With PET-OMat-S (machine-learned potential), we obtain for tetragonal ordered Cs0.5Rb1.5S (space group P-4m2) a lowest q = 0 optical phonon frequency ν_opt (minus sign if imaginary) of 35.15 cm^-1, a Tr(κL)/3 at 300 K of 1.086 W/(m·K), an in-plane (⊥ c) lattice thermal conductivity at 300 K of 1.123 W/(m·K), a lattice thermal conductivity in the c direction at 300 K of 1.012 W/(m·K) and an average lattice thermal conductivity of the isotopically pure crystal at 300 K of 1.087 W/(m·K).
With r²SCAN+rVV10, we obtain for monoclinic S1 Te5 W3 (space group Cm) an a of 6.024 angstrom, a b of 10.43 angstrom, a unit-cell edge length c of 7.371 angstrom, a ρ of 9.079 g/cm3, a mean nearest-neighbor separation of 2.582 angstrom and a cell angle beta (conventional cell) of 105.2 deg.